Simulation summary

Formula; Symmetry; Method; Remark; Enthalpy of formation [eV atom⁻¹]
Au₂S₃SeSiSr; P1; DFT (LDA); doubtful: it includes the strain energy of another functional's geometry; -0.82
Rb2SeCl4I2; I4/m; DFT (LDA); doubtful: it includes the strain energy of another functional's geometry; -1.21
Ba₂Zn₄BiP₃ (barium zinc bismuth phosphide); C222; r2SCAN+SOC; doubtful: it includes the strain energy of another functional's geometry; -0.48
Ba₃ZnO₄ (barium zinc oxide); R3̄c; DFT (r2SCAN); -; -2.50
HfMnCuRh intermetallic; F4̄3m; DFT (LDA); -; -0.12
TaWNb intermetallic; Amm2; hybrid DFT (HSE06); -; -0.04
BiMg₃N; Pm3̄m; DFT (r2SCAN); -; -0.66
CdK₂STe₃Th; Pm; DFT (r2SCAN); -; -1.31
InAuCu₂Sn₈ intermetallic; I4/mmm; DFT (r2SCAN); -; 0.10
Co₃FeN₂Ni₂Zn₂; Fmmm; DFT (r2SCAN); -; -0.11
HfTi₂C₂ (hafnium titanium carbide); R3̄m; r2SCAN-L; doubtful: it includes the strain energy of another functional's geometry; -0.86
Pd₂RhAl intermetallic; P4/mmm; DFT (r2SCAN); -; -0.51
Y₂AgAu₃In₂ intermetallic; P4̄m2; DFT (r2SCAN); -; -0.70
Al₅As₄Sb; I4̄m2; AM05; -; -0.32
In4GaN2Sb3; R3m; DFT (PBEsol); -; 0.22
B₂NP; Pmn2₁; RPA@r2SCAN; -; -0.38
AgCuSe₄SiZn; I4̄; SCAN+rVV10; -; -0.39
LaPt₃B (lanthanum platinum boride); P4mm; r2SCAN+D3(BJ)-ATM; -; -0.98
NbCoP (niobium cobalt phosphide); P6̄2m; TPSS; doubtful: it includes the strain energy of another functional's geometry; -0.86
Ag2AlInSeS3; P1; SCAN; doubtful: it includes the strain energy of another functional's geometry; -0.70
HfPtSi; F-43m; DFT (r2SCAN); -; -1.13
KTaN₂ (potassium tantalum nitride); I4̄2d; DFT (LDA); doubtful: it includes the strain energy of another functional's geometry; -1.14
BaMgAuAg intermetallic; R3m; hybrid DFT (HSE06); -; -0.46
Co₅IrNi₂Si₄ (cobalt iridium nickel silicide); I4̄2m; RPA@r2SCAN; -; -0.14
HfRh2Pt; P4/mmm; DFT (LDA); -; -0.94
Ni2CuGa4; I4/mmm; hybrid DFT (HSE06); -; -0.27
TaWNb₂P₄ (tantalum tungsten niobium phosphide); Fmm2; PET-OMat-S (machine-learned potential); -; -0.83
CN₂Ta₆; P312; vdW-DF3-opt2; -; -0.93
CuGeP₂; I4̄2d; vdW-DF3-opt2; -; -0.05
Co₂RuSn intermetallic; Fm3̄m; DFT (PBEsol); -; 0.18
MgIn₂ZnF₆ (magnesium indium zinc fluoride); Fm3̄m; DFT (PBEsol); -; -2.36
Ag2PbI4; C2/m; MS0; -; -0.48